Simulation summary

α-cristobalite SiO2(101) with 4.9 single silanols per nm², band of the O-H stretch of weakly hydrogen-bonded OH bonded to Si (mixed with the O-H stretch of hydrogen-bonded OH bonded to Hf; one mode per cell) at the reacting site after the step O-HfBr3* + H2O → O-HfBr2(OH)* + HBr (earlier: HfBr4 binds at O-H and loses Br as HBr), 1.6 nm² cell
functional: r²SCAN+rVV10
remark: such values missed their lab check in r2SCAN+rVV10; the product may have lower forms; rough for a hydrogen-bonded group
anharmonic wavenumber ν̃_anh (Morse approximation): 3456 1/cm

β-Si$_{3}$N$_{4}$(0001) covered with NH$_{2}$ (6.0 nm⁻²) and NH (6.0 nm⁻²), band of the N-H stretch of hydrogen-bonded NH bonded to two Si (one mode per cell) at the reacting site after the step N-H* + HfBr4 → N-HfBr3* + HBr, lateral cell size 1.5 nm²
functional: r²SCAN+rVV10
remark: such values missed their lab check in r2SCAN+rVV10; the product may have lower forms; rough for a hydrogen-bonded group
anharmonic wavenumber ν̃_anh (Morse approximation): 2876 1/cm